Calculated properties

Within r2SCAN meta-GGA, antimony-121 Mössbauer spectra of Hf$_{10}$NbAlSb$_{4}$ (space group I422) is found to have a Sb isomer shift relative to InSb of 2.27 mm/s, a Sb Mössbauer quadrupole coupling constant e²qQ of -6.16 mm/s, an EFG V$_{zz}$ (Sb) of 14.1 ×10²¹ V/m² and an electric field gradient asymmetry η at the antimony nucleus of 0.75.

Within r²SCAN+rVV10, WSeS (space group P$\bar{6}$m2) is found to have an average QTAIM atomic volume of W of 13.4 Å³, an average QTAIM atomic volume of Se of 23.1 Å³ and an average QTAIM atomic volume of S of 21.4 Å³.

NaFe$_{3}$(SO$_{4}$)$_{2}$(OH)$_{6}$ (space group C2) was studied in HSE06 hybrid DFT, where its theoretical direct gap E$_{g}$^dir equals 3.68 eV.

Cr$_{2}$Am(P$_{2}$O$_{7}$)$_{2}$ (space group P$\bar{1}$) was studied in r²SCAN+U, where its electron DOS mass m$_{de}$ equals 9.0 mₑ, its N$_{c}$ at 300 K equals 6.8e+20 cm⁻³, its separation between the lowest conduction band and the next one of the same spin equals 0.00 eV, its m$_{dh}$* equals 25 mₑ, its valence-band effective DOS at 300 K equals 3.1e+21 cm⁻³ and its spacing between the uppermost valence band and the next one of like spin equals 0.10 eV.

TlMoF4 (space group C2/c) was studied in r²SCAN+U, where its electron DOS mass m$_{de}$ equals 0.61 mₑ, its N$_{c}$ at 300 K equals 1.2e+19 cm⁻³, its separation between the lowest conduction band and the next one of the same spin equals 0.21 eV, its hole effective mass equals 3.9 mₑ, its m$_{dh}$* equals 5.9 mₑ and its valence-band effective DOS at 300 K equals 3.6e+20 cm⁻³.

Sr$_{3}$NiOs$_{2}$O$_{9}$ (space group P$\bar{3}$m1) was studied in r²SCAN+U, where its volume per atom equals 12.3 Å³/atom.

Zr$_{2}$Ru$_{6}$C (space group Fm$\bar{3}$m) was studied in r2SCAN meta-GGA, where its average Bader charge of Zr equals 1.67 e, its average Bader charge of Ru equals -0.41 e and its average Bader charge of C equals -0.91 e.

Within r²SCAN + SOC, MoAt$_{3}$ (space group P6$_{3}$/mcm) is found to have a magnetic anisotropy constant K of 1.45 MJ/m³ and an E$_{MCA}$ of 1.4 meV per magnetic atom.